formula & symmetry & theory & remark & E_form [eV per atom] & experimental value \\
\hline
WSi2 & P6/mmm & DFT-r2SCAN & doubtful: it includes the strain energy of another functional's geometry & 0.43 & WSi2 (MoSi2-type, C11b, I4/mmm): formation enthalpy = -92 kJ/mol (298 K) \\
rhombohedral AlCoPt2 & R3m & PET-OMat-S (machine-learned potential) & - & -0.33 & - \\
orthorhombic O6SnSr2Ti & Pmm2 & DFT-r2SCAN & doubtful: it includes the strain energy of another functional's geometry & -2.98 & - \\
orthorhombic BiK2O6Ta & Amm2 & SevenNet-l3i5 (machine-learned potential) & - & -1.87 & - \\